First-principles data

Q: What does PBEsol give for MgPb5Se6 [R32]?
A: The median photon energy of the optical transitions is 3.137 eV.

Q: What does vdW-DF2 give for the barium indium oxide Ba$_3$In$_2$O$_6$ [I4/mmm] (-2.4% biaxial strain parallel to (001))?
A: The median photon energy of the optical transitions is 6.641 eV, the strain-induced change in total energy is 12.48 meV/atom and the mean in-plane stress σ$_∥$ (positive = tensile) is -4.424 GPa.

Task: estimate the r2SCAN+rVV10 result for MgBi2O6 [P42/mnm].
Answer: median photon energy of the optical transitions 4.891 eV

Q: What does PBEsol give for tetragonal WO$_3$ [P4/ncc] (under uniaxial strain of -0.75% in the [001] direction)?
A: The median photon energy of the optical transitions is 4.286 eV and the uniaxial stress (tension positive) is -1.663 GPa.